PET-OMat-S (machine-learned potential) predicts that Ti$_5$HfO$_6$ [P$\bar{6}$] (remark: without LO-TO splitting) has a top optical phonon of 570 cm⁻¹.